Crystal & Space group & Theory & Result \\
\hline
orthorhombic cesium potassium lithium iodide CsK2LiI4 & Cmcm & r2SCAN+rVV10 & mean Bader charge (Cs) 0.83 e; mean Bader charge (K) 0.82 e; mean Bader charge (Li) 0.89 e; mean Bader charge (I) -0.84 e \\
orthorhombic KCuZrTeSe2 & Cmcm & r2SCAN+rVV10 & mean Bader charge (K) 0.81 e; mean Bader charge (Cu) 0.23 e; mean Bader charge (Zr) 1.96 e; mean Bader charge (Te) -0.85 e; mean Bader charge (Se) -1.07 e \\
CdCm6Si2S14 & P3 & r2SCAN & mean Bader charge (Cd) 0.92 e; mean Bader charge (Cm) 1.90 e; mean Bader charge (Si) 2.71 e; mean Bader charge (S) -1.27 e \\
monoclinic sodium tin chloride Na2SnCl6 & P21/c & r2SCAN+rVV10 & mean Bader charge (Na) 0.90 e; mean Bader charge (Sn) 2.14 e; mean Bader charge (Cl) -0.65 e \\
monoclinic BiMoO4F & P21/c & r2SCAN & mean Bader charge (Bi) 2.21 e; mean Bader charge (Mo) 2.75 e; mean Bader charge (O) -1.05 e; mean Bader charge (F) -0.76 e \\
tetragonal lanthanum palladium bismuth arsenide LaPd2BiAs & P4/nmm & r2SCAN & mean Bader charge (La) 1.62 e; mean Bader charge (Pd) -0.54 e; mean Bader charge (Bi) -0.15 e; mean Bader charge (As) -0.40 e \\
orthorhombic thallium indium bromide TlIn4Br5 & Immm & r2SCAN+rVV10 & mean Bader charge (Tl) 0.67 e; mean Bader charge (In) 0.72 e; mean Bader charge (Br) -0.71 e \\
Sr4Cu3Ag & Pmm2 & r2SCAN & mean Bader charge (Sr) 1.23 e; mean Bader charge (Cu) -1.19 e; mean Bader charge (Ag) -1.35 e \\